DFT results

## AlxGa1−xSb (x = 0.9375)/AlxGa1−xSb (x = 0.25) heterostructure, (110) orientation, at the in-plane lattice constant of GaSb
HSE06+SOC results
electron barrier from the first layer into the second: -0.223 eV
hole barrier from the first layer into the second: -0.290 eV
calculated first layer's gap: 1.40 eV
calculated second layer's gap: 0.886 eV

## P63/mmc Ti(0001) on R3c BiAlO3(11-20)
r2SCAN+rVV10 with HSE06 band edges results
remark: this method failed a lab check: a barrier's change between two metals on one substrate
electron barrier: 0.728 eV
hole barrier: 2.95 eV

## tin selenide/In2Se3-tet bilayer
r2SCAN+rVV10 with HSE06 band edges results
electron barrier from the lower sheet into the upper: 0.812 eV

## tetragonal zinc phosphide (001)/cubic copper niobium sulfide (100) interface
r2SCAN+rVV10 with HSE06 band edges results
valence offset (film less substrate): 2.05 eV
conduction offset (film less substrate): 0.646 eV